Formula & Space group & Case & Theory & Remark & Result \\
\hline
IrZnGa4 & I4/mcm & neutral Ir vacancy defect, 24 atoms per supercell & r2SCAN meta-GGA & - & D(E) averaged from about 0.4 eV below to about 0.4 eV above EF 0.375 states/eV per atom \\
Nb2AsP & Cm & - & BLYP & doubtful: it includes the strain energy of another functional's geometry & formation energy per atom -0.66 eV/atom \\
TeS2 & C2 & isolated sheet, 4-layer & DFT-LDA & - & EA 4.30 eV \\
(100) Y3Pd surface & Pnma & slab thickness = 7.0 Å & MACE-MPA-0 (machine-learned potential) & - & surface formation energy 0.94 J/m² \\
BaCaMg4Au6 & I4/mmm & - & HSE06 hybrid DFT & - & formation energy per atom -0.55 eV/atom \\
(10-10) Ba7Sr4Ca surface & P-3m1 & slab thickness = 11.7 Å & HSE03 & doubtful: it includes the strain energy of another functional's geometry & surface formation energy 0.37 J/m² \\
NbPt2 & Immm & Pb substituting for Pt, 1 in 18 & MS1 & - & D(E) averaged from about 0.4 eV below to about 0.4 eV above EF 0.504 states/eV per atom \\
ZrTiAs2Te2 & Imm2 & neutral Zr-on-Ti antisite, 30-atom host supercell, chemical potentials taken from the elemental phases & DFT-LDA & doubtful: it includes the strain energy of another functional's geometry & defect formation energy -0.73 eV \\